Simulation summary

compound & symmetry & functional & result \\
\hline
SrMg$_2$ReN$_4$ & Pmn2$_1$, no. 31 & HSE06 & magnitude of the largest Re magnetic moment within atomic spheres 0.37 Bohr magnetons \\
FeF$_4$ & P2$_1$2$_1$2$_1$, no. 19 & HSE06 & magnitude of the largest Fe magnetic moment within atomic spheres 3.20 Bohr magnetons \\
CsV$_2$Br$_6$ & C2/m, no. 12 & HSE06 & magnitude of the largest V magnetic moment within atomic spheres 2.53 Bohr magnetons \\
Sr$_2$CrPuO$_6$ & P-1, no. 2 & HSE06 & magnitude of the largest Pu magnetic moment within atomic spheres 2.85 Bohr magnetons; magnitude of the largest Cr magnetic moment within atomic spheres 2.43 Bohr magnetons \\